DFT results

1. one H2 molecule on free-standing monolayer 1H-MoSe2 with a vacancy of one Mo and three of its Se neighbours (cut from the upper face): rev-vdW-DF2 on r²SCAN+rVV10 geometries (remark: r2SCAN+rVV10 missed its lab check on the few such cases measured; the defect has reconstructed, with an atom moved to another site; the molecule can also react with the sheet) physisorption adsorption energy at the upper-surface minimum, negative if favorable -0.067 eV
2. SiH3SiH2 adsorbed on the Si-terminated (110) face of Mo3Si after preadsorption of 3.7 N(CH3)2 species per nm², 1.35 nm² cell: r²SCAN+rVV10//rev-vdW-DF2 (remark: the same calculation in rev-vdW-DF2 missed its lab check on clean surfaces; the layer rearranges into a higher form than its reference, and a lower one may exist; an adsorbate has partly split; the search may have missed a lower arrangement of the layer) formation energy referenced to gas-phase SiH4 and H2 -1.75 eV, coverage-induced change in adsorption energy from the clean surface (positive if weaker) 0.32 eV
3. the gas-phase dissociative electron attachment e⁻ + AsH(OiPr)2 → As(OiPr)2 + H⁻: ωB97M-V//ωB97X-D3(BJ) (remark: not checked against measurements) thermodynamic threshold (T = 0 K) 2.12 eV
4. diamond cubic Si (Fd-3m), Sb on Si's site next to Se on Si's site, in its lowest form at each charge: r2SCAN E(+1/0) - E_VBM 0.67 eV, pressure coefficient of ε(+1/0) − E_V -7 meV/GPa, d[E_C − ε(+1/0)]/dP -11 meV/GPa
5. amorphous phase of In-Ga-Zn-O with 1:3:6 cation stoichiometry, Ga atom (bonded to 4 O; 4.00 Å from the defect) at an O vacancy with one H 2.5 Å away (charge -1; as H on metal; the missing O was bonded to 1 Ga and 2 Zn; the metals nearest to the vacant site are Zn at 1.3 Å, Ga at 1.7 Å, Ga at 2.8 Å, Zn at 2.9 Å and Zn at 3.4 Å): r2SCAN (remark: such values missed their lab check; a learned potential made the glass; metals trap two of the electrons, and in HSE06 such forms are almost never as stable as charge +1) C_Q (e²qQ/h) of ⁷¹Ga 10.0 MHz, EFG asymmetry parameter η 0.83
6. alpha-quartz GeO2 (P3_121), pair made of Ge-site Al and Ge-site Y, in its lowest form at each charge: HSEsol (remark: the supercell may bias an open shell's anisotropy; not checked against measurements) P_min (q = -1, E_F at VBM), lowest principal value of the elastic dipole tensor P_ij (P > 0 for expansion) 3.0 eV, intermediate principal value of the force dipole tensor (elastic dipole, positive for dilation of the crystal) in the -1 charge state, E_F at the valence band top 3.9 eV, largest principal elastic dipole component, q = -1, Fermi level referenced to and set at the VBM (positive sign for lattice dilation) 8.3 eV
7. In-Zn-O in the amorphous phase (In:Zn at. ratio 2:1), Zn atom (bonded to 4 O; 2.62 Å from the defect) at interstitial H (charge +1; as a hydroxyl; nearest metals Zn at 2.4 Å, Zn at 2.5 Å, In at 2.6 Å, Zn at 2.6 Å and Zn at 3.0 Å): r2SCAN (remark: not checked against measurements; a learned potential made the glass; without the cell's charged background, about 0.2 eV higher per unit of positive charge; with the core hole its sign may differ) initial-state Zn 1s core-level shift (CLS) from the mean Zn binding energy in the defect-free film 0.11 eV, Zn 1s BE shift (initial state only, same atom, defective minus pristine) 0.13 eV
8. monoclinic As2Se3 (P2_1/c), Li at an interstitial site: r²SCAN+rVV10 (remark: this charge state isn't settled) Bader charge on Li for defect charge state q = -1 0.88 e
9. gas-phase reaction MoCp2 + SiH3NHSiH3 → MoH(N(SiH3)2)Cp2, second reactant: a molecular model of an imide bridge; surface modeled: silicon nitride: ωB97X-D3(BJ) S(products) − S(reactants) at 298 K and 1 bar -219.4 J/(mol K), zero-point vibrational energy contribution to the heat of reaction 11.0 kJ/mol
10. wurtzite ZnO (P63mc), S on O's site next to a vacancy of Zn, charge -1, spin 1/2, about Cs symmetry, nucleus: O with 4 Zn at 1.96 to 1.98 Å, 3.48 Å from the atom with the most spin, mean of 2 alike: HSE06 (remark: this charge is never the stable one) isotropic ¹⁷O hyperfine constant A_iso -2.52 MHz, anisotropic part b of the ¹⁷O hyperfine interaction (A∥ = a_iso + 2b) -2.71 MHz, ¹⁷O quadrupolar coupling constant C_Q -0.48 MHz, EFG asymmetry parameter η 0.16, spin density integrated over the atom's Voronoi cell 0.015 electrons, p contribution to the site's PAW-sphere spin magnetisation 0.013 electrons
11. monoclinic HfO2 (P2_1/c), pair made of Hf-site Lu and Hf-site Ti, in its lowest form at each charge: DD-r²SCAN (remark: not checked against measurements) relaxation volume at charge +1, Fermi level at the top of the valence band -0.2 Å3, relaxation volume in charge state +1 with the Fermi level at the conduction band minimum 1.1 Å3
12. a-SiO2 with F at an areal density of 4.1 × 10¹⁴ cm⁻², etch step (*O)2SiF2 + CHF3(g) → (*O)SiF3 + *OCHF2 (CHF3 breaking the Si-O back bond; once the site has reacted with 1 HF), at the Si that starts bonded to F at 1.56, F at 1.57, O at 1.60 and O at 1.60 Å, whose 1.60 Å bond breaks, 1.45 nm² cell: transition-state theory on r²SCAN+rVV10 (remark: this method missed its lab check on barriers; one patch of a glass that a learned potential made; one site of one small amorphous model; the surface is metastable, as it has a lower form) log10 reaction rate (s⁻¹ per free site, from gas, 1 Torr, 25 °C) -34.1, log10 reaction rate (s⁻¹ per free site, from gas, 1 Torr, 250 °C) -18.9, log10 reaction rate (s⁻¹ per free site, from gas, 1 Torr, 600 °C) -10.6, decadic logarithm of the barrier-crossing rate constant in s⁻¹ from the adsorbed state at 25 °C -29.2, decadic logarithm of the barrier-crossing rate constant in s⁻¹ from the adsorbed state at 250 °C -11.5, decadic logarithm of the barrier-crossing rate constant in s⁻¹ from the adsorbed state at 600 °C -2.0
13. tungsten carbide WC (P-6m2), vacancy-mediated Sc diffusion, on W's site, paired with a vacancy of W: r2SCAN (remark: this method missed its lab check; may not be converged with the cell's size) activation energy of diffusion at a fixed vacancy concentration 3.10 eV
14. the reaction AlCpI* → AlI* + (Cp)* on Al-terminated NiAl(100): harmonic transition-state theory on r²SCAN+rVV10//rev-vdW-DF2 (remark: the same calculation in rev-vdW-DF2 missed its lab check on barriers; the barrier may be far too high, as the path may not begin at the reactant's lowest pose; further bonds break past the saddle) log10 of the reverse rate constant in s⁻¹ at 300 °C, per site at unit coverages -0.3
15. beta-Si3N4 (P6_3/m), pair made of Si-site C and Si-site Ge, net spin 0 μB at charge -2 and 1 μB at charge -3, in a metastable form at charge -2: HISS (remark: one charge is never the lowest (negative U); this method missed its lab check) E(-2/-3) - E_VBM 5.75 eV, E_CBM - E(-2/-3) 0.87 eV
16. atomic F adsorbed on Al/Rh-terminated RhAl(110) precovered with 7.9 C per nm², 1.01 nm² cell: rev-vdW-DF2 (remark: the surface itself rearranges; the layer rearranges into a higher form than its reference, and a lower one may exist; an adsorbed state may be short-lived; the layer has a lower arrangement that the search missed; may include a further rebuilding of the surface; the layer is metastable) net Bader charge of the adsorbate -0.87 e, change in work function due to adsorption 0.48 eV, highest adsorbate normal-mode frequency (harmonic approximation) 621 cm-1
17. gas-phase Cu(dmap)2 + OH ⟶ Cu(CH3N(CH3)CHCH(CH3)O)(dmap) + H2O, dmap: 1-dimethylamino-2-propoxide: r²SCAN-D4//ωB97X-D3(BJ) (remark: the same calculation in ωB97M-V missed its lab check on transition metals' reaction enthalpies) enthalpy of reaction at 298 K -170.6 kJ/mol
18. ML MoSe2/ML In2S3 vdW heterostructure (In2S3 in the polar α-In2Se3 phase), 2×2 on √3×√3 cells, rotated by 30°, the polar layer strained to fit, as the polar layer's dipole switches from away from MoSe2 to toward it: optB86b-vdW (remark: not checked against measurements; rough, as the gap is nearly or fully closed) Δ[φ(vacuum above) − φ(vacuum below)] 2.679 V
19. pristine Mo(110), ordered monolayer of the thiol C6HF5S (R-SH → RS* + ½ H2, R = pentafluorophenyl), 4.09 molecules per nm², 2 per cell: r²SCAN+rVV10 on rev-vdW-DF2 geometries (remark: not checked against measurements) energy of reaction per attached molecule starting from the unfunctionalised substrate and the gas (negative if downhill) -2.97 eV, WF of the uncoated surface 4.77 eV
20. near-interface V_Ga for SiO2 on polar-face GaN, 3.3 Å into the GaN from interface 1, the Ga face, (0001), of GaN against SiO2: TASK (remark: one site in one model; one charge is only metastable; a broken-symmetry spin state; the same calculation in HSE06 missed its lab check) +1/0 trap level above the GaN valence band edge -0.09 eV
21. Si-terminated HfSi(210) slab with Hf(CH3) adsorbed (bulk axes b < c < a): rev-vdW-DF2 shortest Hf–Si bond length between adsorbate and surface 2.50 Å, nearest-neighbor distance from adsorbate Hf to surface Hf 3.05 Å, shortest C–Hf bond length between adsorbate and surface 2.54 Å, Hf–C bond length in the adsorbate 2.23 Å, longest C-H bond length in the adsorbate 1.12 Å
22. H at an O vacancy site in amorphous In Ge oxide with In and Ge in the atomic ratio 5:1, mean over sites, Fermi level at the conduction band minimum, against ½O2 and ½H2: HISS (remark: a learned potential made the glass; not checked against measurements; some of its traps are shallow in r2SCAN, and may ionise in a larger cell) defect formation energy E^f[X^q] for q = -1 4.48 eV
23. amorphous MoN with one added Pd atom, relaxed from the largest voids, mean over sites: RPBE on r²SCAN geometries (remark: not checked against measurements; a learned potential made the glass; an estimate, as the glass settled further at some sites; the glass settled further at some sites) solution energy relative to bulk Pd 1.16 eV
24. Pt2Si (I4/mmm), free-standing 0.7 nm thick (001) film, 5 atomic layers, both faces Si-terminated, 300 K, current along [010]: r2SCAN (remark: not checked against measurements) ballistic conductance per unit width 5.76 G₀/nm, ballistic conductance per unit cross-sectional area 0.641 ×10¹⁵ S/m², ballistic conductance per unit area normalised by its bulk value 1.29, ratio of electrical conductivity to that of the bulk for a common constant relaxation time 0.785